Calculated properties

When Cl_ad on free-standing puckered single-layer SnSe is calculated with rev-vdW-DF2 (remark: its spin or shape changed in this method; such values missed their lab check), the trap level E_t − E_v (1+/1−) is 0.07 eV, the trap depth E_c − E_t (1+/1−) is 0.94 eV and the ε(+1/-1) − E_vac is -4.46 eV.
We ran HSE06 on r²SCAN geometries on an O atom (bonded to 3 Ga; 3.93 Å from the defect) at an O vacancy (charge 0; the missing O was bonded to 3 Ga; nearest metals Ga at 1.5 Å, Ga at 1.6 Å, Ga at 2.2 Å, Ga at 3.4 Å and Ga at 3.7 Å) in amorphous Ga-Zn oxide (Ga:Zn = 5:1) (remark: such values missed their lab check; a learned potential made the glass) and found that its nuclear quadrupole coupling constant C_Q of ¹⁷O is 4.89 MHz.
When wurtzite-type Zn₀.₆₇Mg₀.₃₃O containing In at 8.33% of cation sites and charge-balancing cation vacancies at 4.17% of cation sites (relaxed lattice parameters and positions (zero stress), one Zn₂₆Mg₁₆In₄O₄₈ SQS, no configurational averaging) is calculated with HSE06 (remark: this method missed its lab check), the calculated band gap (counting any defect levels) is 2.78 eV.
When Ga on Ge's site in free-standing monolayer GeSe (puckered) is calculated with dielectric-dependent range-separated hybrid r²SCAN, the stable charge state, max. is 1 e and the stable charge state, min. is -1 e.
When an O atom (neighbours Ga at 2.02 Å (which has 4 O), Zn at 2.03 Å (4 O), In at 2.14 Å (5 O), In at 2.15 Å (5 O); 2.39 Å from the defect) at an O vacancy (charge 0; the missing O was bonded to 1 In, 1 Ga and 2 Zn; nearest metals Ga at 1.7 Å, In at 1.8 Å, Zn at 1.9 Å, Zn at 2.8 Å and Zn at 2.9 Å) in non-crystalline In–Ga–Zn oxide with [In]:[Ga]:[Zn] = 5:1:6 is calculated with LAK with a full core hole on r²SCAN geometries (remark: such values missed their lab check; a learned potential made the glass), the change in oxygen K-edge X-ray absorption onset energy from that of the same atom without the defect is -0.29 eV and the O K-edge absorption centroid shift relative to the same atom without the defect is 0.00 eV.
When a Ga atom (bonded to 5 O; to 4 O without the defect; 2.86 Å from the defect) at interstitial H (charge -1; as a hydroxyl; nearest metals In at 2.6 Å, In at 2.6 Å, In at 2.7 Å, Ga at 2.8 Å and Ga at 2.9 Å) in amorphous In-Ga oxide (In:Ga = 3:1) is calculated with r2SCAN (remark: not checked against measurements; a learned potential made the glass; it may ionize in a larger cell; metals trap two of the electrons, and in HSE06 such forms are almost never as stable as charge +1; without the cell's charged background, about 0.2 eV higher per unit of positive charge; with the core hole its sign may differ), the Ga 1s XPS binding energy shift (initial-state approximation) referenced to the mean of all Ga sites in the defect-free film is 0.13 eV and the initial-state gallium 1s core-electron binding energy minus that of the same atom without the defect is 0.03 eV.
When the recoil ejection of N from the surface of rearranged form of bare β-Si3N4(0001) (N atom 0.46 Å below the topmost atom, with 3 N-Si bonds to the surface, 11.79 eV recoil along the outward surface normal, 1.50 nm² cell, 0 K, single trajectory) is calculated with r²SCAN molecular dynamics, the ΔPE at 67.49 fs is 10.09 eV.
When the conversion of [Co(H₂O)₆]²⁺ to dissolved [Co(C₂H₆O₇P₂)(H₂O)₄] in water with uptake of one C₂H₆O₇P₂²⁻ and loss of 2 H₂O (ligand, in any protonation state: 1-hydroxyethane-1,1-diphosphonate) is calculated with ωB97M-V/SMD//B3LYP-D4 with no outer waters (remark: this method missed its lab check; the method's mean absolute error on like measurements is 8.1 log units), the decadic logarithm of the complexation constant at 25 °C is 13.8 and the Δ_rG° at 25 °C is -79.0 kJ/mol.
We ran r²SCAN+rVV10 on the reaction [C11H19O2]* + Hf(NMe2)4 → NMe2* + [C11H19O2]Hf(NMe2)3 (Hf(NMe2)4 = tetrakis(dimethylamido)hafnium) at a full inhibitor layer of 2,2,6,6-tetramethyl-3,5-heptanedione (enol) (bound by Hthd + OH* → C11H19O2* + H2O; 1.4 per nm²) on a-SiO₂ (4.1 OH/nm²) (in-plane cell area 1.45 nm²) (remark: not checked against measurements; a higher saddle may lie on the way; one patch of a glass that a learned potential made; the reference layer relaxed to a lower form; the slab has a lower form) and found that its saddle-point energy relative to the isolated reactants is 2.33 eV and its activation energy E_a referenced to the adsorbed state is 3.23 eV.
When TS2 for Si–O bond cleavage in Si(OH)₃-OSiF₃ (SiO₂ cluster model) by aqueous OH⁻ (3 further explicit waters, etchant at 1 mol/L, associative path; at this point: Si-O breaks) is calculated with B3LYP-D4/C-PCM, the distance between the central Si and the leaving O is 2.268 angstrom and the unsigned wavenumber of the imaginary mode is 173 cm-1.
When an H atom (neighbours In at 1.75 Å (which has 5 O), Zn at 1.99 Å (4 O); nearest O at 2.52 and 2.55 Å) at interstitial H (charge -1; as H on metal; nearest metals In at 1.8 Å, Zn at 2.0 Å, Zn at 2.5 Å, Ga at 3.2 Å and Zn at 3.2 Å) in a-InGaZnO₄ model prepared by cooling at 270 K/ps is calculated with r2SCAN (remark: such values missed their lab check, which had only other elements; a learned potential made the glass; usually not the lowest form at this charge; includes a lasting rearrangement of the glass), the ²H QCC (C_Q) is 0.066 MHz and the asymmetry parameter of the nuclear quadrupole interaction is 0.07.
We ran r²SCAN ΔSCF on r²SCAN+rVV10 geometries on an N atom (bonded to 2 C and Zr) of intact adsorbed Zr(NEtMe)4 on bare MgO(100) surface (at a coverage of 0.71/nm²) (remark: its lab check passed, but had no case like this) and found that its BE(N 1s) relative to E_vac of the surface prior to adsorption (single-line experimental calibration) is 401.75 eV.
We ran r²SCAN+rVV10 on the reaction O-H* + HfCp2Cl2 → O-Hf(C5H5)Cl2* + CpH (HfCp2Cl2 = dichlorobis(cyclopentadienyl)hafnium) at a full inhibitor layer of (dimethylamino)trimethylsilane (bound by SiMe3(NMe2) + H* → SiC3H9* + C2H7N; 2.5 per nm²), less one molecule per cell, on a-HfO₂ (6.7 OH/nm²) (in-plane cell area 1.19 nm²) (remark: not checked against measurements; one patch of a glass that a learned potential made; other bonds change too) and found that its reaction energy before product desorption, relative to the separated reactants is 0.00 eV and its ΔE_rxn (separated reactants → separated products) is -0.34 eV.
When the gas-phase reaction Ge(NHtBu)4 → Ge(NHtBu)3 + NHtBu is calculated with a collision-limit estimate on PBE0-D3(BJ) (remark: not checked against measurements), the log10 of an upper bound on the high-pressure rate constant in s⁻¹ at 200 °C is -12.3, the log10 of an upper bound on the high-pressure rate constant in s⁻¹ at 300 °C is -6.5 and the log10 of an upper bound on the high-pressure rate constant in s⁻¹ at 400 °C is -2.5.
When a 3-layer stack of GaS in AbbA BccB CbbC stacking (sites labeled bottom to top, uppercase for anions and lowercase for cations) is calculated with r²SCAN+rVV10 (remark: not checked against measurements), the calculated band gap is 2.17 eV.
When an isolated pair of neutral V and Cd atoms (lowest electronic state found, relative to the separate atoms) is calculated with scalar-relativistic Hartree-Fock (remark: not checked against measurements), the interatomic potential energy U(r) at r = 2 Å is 4.430 eV, the interatomic potential energy U(r) at r = 2.2 Å is 2.410 eV, the interatomic potential energy U(r) at r = 2.4 Å is 1.386 eV and the interatomic potential energy U(r) at r = 2.6 Å is 0.869 eV.
We ran ωB97M-V/SMD//B3LYP-D4 on the aqueous cleavage of the Ga-O bond of Ga(OH)2(H2O)-OIn(OH)2(H2O) (a cluster model of an oxide of In, Ga, Zn or Sn, such as IGZO or ITO) by H2O2 (keeping its O-O bond) (3 further explicit waters, etchant at 1 mol/L, a path on which the metal first binds the new group) (remark: this method missed its lab check; includes the metal's uptake of water; the metal may hold too few waters; forms with a further bridge, which can be much lower, were left out) and found that its ΔG_RC relative to isolated reactants (T = 25 °C) is -33.0 kJ/mol, its ΔG_TS1 referenced to the separate reactants (Ga–O bond making and H transfer, T = 25 °C) is -7.7 kJ/mol, its ΔG(INT) relative to isolated reactants (bond unbroken, new metal-bound group other than H₂O, T = 25 °C) is -26.4 kJ/mol, its ΔG‡(TS2) with respect to the separated reactants for Ga–O bond scission at 25 °C is 5.4 kJ/mol and its relative Gibbs energy of the post-reaction complex (25 °C, separated reactants as zero) is -16.9 kJ/mol.
We ran CCSD(T)//ωB97X-D3(BJ) on gaseous Ta(NtBu)H2 (name: (tert-butylimido)dihydridotantalum) (remark: not checked against measurements) and found that its vertical ionization energy is 7.25 eV, its adiabatic ionisation potential (AIP) is 6.91 eV and its vertical electron affinity (VEA) is 0.69 eV.
We ran PBE0-D3(BJ)//ωB97X-D3(BJ) on the gas-phase dissociative electron attachment e⁻ + TeCl(OiPr) → TeCl + OiPr⁻ (remark: not checked against measurements) and found that its thermodynamic threshold energy at 0 K is 0.56 eV.
When gas-phase ZrFCl₃ fragmenting into ZrCl₃ and atomic fluorine is calculated with B2GP-PLYP-D3(BJ)//ωB97X-D3(BJ) (remark: not checked against measurements), the bond dissociation energy at 0 K is 6.50 eV.
When an O atom (bonded to 2 Si at 1.64 to 1.70 Å with an angle of 128°; 3.2 Å from the defect's centre; 1.4 Å into the amorphous SiO2 from the Si/SiO2 interface at the channel's upper face) at a Si dangling bond (backed by three Si) (charge -1; 0.4 Å into the Si from the Si/SiO2 interface at the channel's upper face) in a stack of La-doped HfO2/SiO2 on Si(001) is calculated with r²SCAN ΔSCF on HSE06 geometries (remark: atoms' shifts narrowly missed their lab check; one small model of the interface), the O 1s XPS chemical shift from the mean line inside the amorphous SiO₂ on the top face of the channel in the defect-free stack is -1.33 eV.
When a Zn atom (bonded to 4 O; 2.50 Å from the defect) at interstitial H (charge -1; as H on metal; nearest metals Zn at 1.7 Å, In at 1.7 Å, Zn at 2.5 Å, In at 3.1 Å and In at 3.3 Å) in non-crystalline In–Ga–Zn oxide with [In]:[Ga]:[Zn] = 5:1:3 is calculated with r2SCAN (remark: not checked against measurements; a learned potential made the glass; usually not the lowest form at this charge; without the cell's charged background, about 0.2 eV higher per unit of positive charge; with the core hole its sign may differ), the Zn 1s XPS binding energy shift (initial-state approximation) referenced to the mean of all Zn sites in the defect-free film is -0.14 eV and the initial-state zinc 1s core-electron binding energy minus that of the same atom without the defect is -0.34 eV.
When the band of the bend of OH bonded to Al (5 modes per cell) on α-Al₂O₃(11̄02) (hydroxylated, terminal OH: 4.1 nm⁻², bridging OH: 4.1 nm⁻²) (1.2 nm² per periodic cell) is calculated with PBEsol (remark: such values missed their lab check in r2SCAN+rVV10), the intensity-weighted mean harmonic frequency is 747 cm-1.
We ran transition-state theory on RPBE with r²SCAN+rVV10's prefactor on a single Cu adatom on Ni-substituted Ru(0001) (Ni in 1/4 of the top layer) (remark: not checked against measurements; the added element's arrangement is assumed; only a scale, as the barrier is under 3 kT) and found that its rate constant k_hop(100 °C) per path, easiest direction is 1.1e+11 s⁻¹, its rate constant k_hop(250 °C) per path, easiest direction is 2.5e+11 s⁻¹ and its rate constant k_hop(400 °C) per path, easiest direction is 4e+11 s⁻¹.